Computed values

Compound & Symmetry & Case & Functional & Remark & Result \\
\hline
intermetallic Sc2AuIn & No. 123 & at p = 1 GPa & GGA-PBEsol & doubtful & mean carrier speed at the Fermi energy 3.194 10⁵ m/s \\
intermetallic TiPtZnIn & No. 216 & fixed TiNiZnIn cell & optB88-vdW & - & mean carrier speed at the Fermi energy 3.555 10⁵ m/s \\
hafnium germanide (HfGe) & No. 194 & starting from the wurtzite structure & AM05 & doubtful & mean carrier speed at the Fermi energy 4.925 10⁵ m/s \\
intermetallic Eu2AgMg & No. 38 & - & GGA-PBEsol & - & mean carrier speed at the Fermi energy 2.082 10⁵ m/s; spin polarisation in the vicinity of the Fermi level 48.79 %; VRH shear modulus G 11.93 GPa; Young's modulus (Voigt–Reuss–Hill average) 31.11 GPa; maximum local spin moment 7.003 μ_B; Poisson's ratio (Voigt–Reuss–Hill average) 0.303 \\
PtCu3 & Pm-3m & -1.2% biaxial strain in the (001) plane & LDA & doubtful & mean carrier speed at the Fermi energy 5.681 10⁵ m/s \\
intermetallic Y2InGa & No. 38 & - & GGA-PBEsol & doubtful & mean carrier speed at the Fermi energy 2.920 10⁵ m/s \\
intermetallic HfZn3 & No. 123 & - & HSEsol+SOC & doubtful & mean carrier speed at the Fermi energy 7.851 10⁵ m/s \\
Hf2InGa & P4/mmm & - & GGA-PBEsol & doubtful & mean carrier speed at the Fermi energy 4.262 10⁵ m/s \\
intermetallic Ba2LiCu & No. 123 & - & rev-vdW-DF2 & doubtful & mean carrier speed at the Fermi energy 3.216 10⁵ m/s \\
NiAs-type nickel sulphide & - & - & HSE & doubtful & mean carrier speed at the Fermi energy 4.150 10⁵ m/s \\
intermetallic MgSc2Ir & No. 123 & - & LDA & doubtful & mean carrier speed at the Fermi energy 3.734 10⁵ m/s \\
intermetallic Mg2CuSn & No. 216 & - & LDA & doubtful & mean carrier speed at the Fermi energy 9.853 10⁵ m/s \\
intermetallic LiAgCu & No. 44 & - & r²SCAN & doubtful & mean carrier speed at the Fermi energy 9.629 10⁵ m/s \\
intermetallic MoNb & No. 227 & fixed TaNb cell & TM & doubtful & mean carrier speed at the Fermi energy 6.108 10⁵ m/s \\
IrRu & Pmmn & - & AM05 & doubtful & mean carrier speed at the Fermi energy 5.970 10⁵ m/s \\
intermetallic Ca3Al & No. 221 & - & WC & - & mean carrier speed at the Fermi energy 2.261 10⁵ m/s \\
magnesium scandium germanide (MgScGe2) & No. 123 & - & LDA & doubtful & mean carrier speed at the Fermi energy 6.594 10⁵ m/s \\
La2RuSe & R-3m & - & SOGGA & doubtful & mean carrier speed at the Fermi energy 2.128 10⁵ m/s \\
ZrS & P4/nmm & -1.6% biaxial strain in the (110) plane & TM & doubtful & mean carrier speed at the Fermi energy 4.849 10⁵ m/s \\
CaSn2Sb & P4/mmm & -3% biaxial strain in the (001) plane & HSE & doubtful & mean carrier speed at the Fermi energy 8.289 10⁵ m/s; E_strained − E_unstrained 12.91 meV per atom \\
LaCaNiCu & Amm2 & - & v2-sregTM & doubtful & mean carrier speed at the Fermi energy 3.339 10⁵ m/s \\
intermetallic CaCu & No. 166 & - & GGA-PBEsol & doubtful & mean carrier speed at the Fermi energy 4.928 10⁵ m/s; polarization-averaged intraband plasma energy 4.792 eV; ωp (basal plane) 4.917 eV \\
ZrTiFe2 & P4/mmm & - & LDA & doubtful & mean carrier speed at the Fermi energy 2.341 10⁵ m/s \\
intermetallic Ba2CaAl & No. 123 & fixed Sr2CaAl cell & r²SCAN & doubtful & mean carrier speed at the Fermi energy 3.302 10⁵ m/s \\
L12 TiPd3 & No. 221 & - & GGA-PBEsol & - & mean carrier speed at the Fermi energy 2.074 10⁵ m/s \\
intermetallic Y2InAl & No. 38 & fixed Y2InSn cell & MS1 & doubtful & mean carrier speed at the Fermi energy 2.998 10⁵ m/s \\
Ba2SrNa & F-43m & on the lattice of Ba2SrCa & r²SCAN & doubtful & mean carrier speed at the Fermi energy 2.500 10⁵ m/s \\
LiCu3 & Pmm2 & - & optB88-vdW & doubtful & mean carrier speed at the Fermi energy 8.357 10⁵ m/s \\
intermetallic WPt2In & No. 123 & - & GGA-PBEsol & doubtful & mean carrier speed at the Fermi energy 4.140 10⁵ m/s \\
intermetallic ZrPb & No. 63 & - & r²SCAN & doubtful & mean carrier speed at the Fermi energy 3.342 10⁵ m/s \\
intermetallic MgSn & No. 187 & fixed InSn cell & HSE & doubtful & mean carrier speed at the Fermi energy 14.99 10⁵ m/s \\
L12 Pd3Ag & - & -2.25% (001) biaxial strain & GGA-PBEsol & doubtful & mean carrier speed at the Fermi energy 3.121 10⁵ m/s; E_strained − E_unstrained 9.190 meV per atom \\